Task: estimate the DFT-PBEsol result for a Sn_{Sb} center in a sheet of antimony triselenide (1/14 substitution).
Answer: substitutional energy -0.09 eV

Q: What does DFT-PBE give for Al substituting for Ge (next to 3 Pd and 6 Ti) in TiPdGe in P31m (1 in 9)?
A: The substitutional energy is 0.57 eV.

Q: What does PET-OMat-S+D3(BJ) (machine-learned potential) give for In substituting for Ge (site 6 of 8) in SiGe2N4 in P1 (1 in 8)?
A: The substitutional energy is 2.61 eV.

Task: estimate the DFT-PBE result for a Se_{As} center (site 4 of 4) in ordered Ga0.5Al0.5As in P1, triclinic (1/16 substitution) (remark: doubtful: it includes the strain energy of another functional's geometry).
Answer: substitutional energy 0.41 eV

Q: What does RPBE give for an In_{Sn} center in ordered Sn0.25Si0.25Ge0.5 in R3m, rhombohedral (1/7 substitution) (remark: doubtful: it includes the strain energy of another functional's geometry)?
A: The substitutional energy is 0.35 eV.

Q: What does DFT-PBEsol give for a Cu_{Ni} center in nickel(II) oxide in R-3m, rhombohedral (1/14 substitution)?
A: The substitutional energy is 0.47 eV.

Task: estimate the DFT-PBE result for a N_{Ge} center in Si4GeC3 in P-43m, cubic (1/4 substitution).
Answer: substitutional energy -4.32 eV

Q: What does DFT-r2SCAN give for a Te_{I} center in K3ClI2 in P-3m1, trigonal (1/8 substitution)?
A: The substitutional energy is 2.71 eV.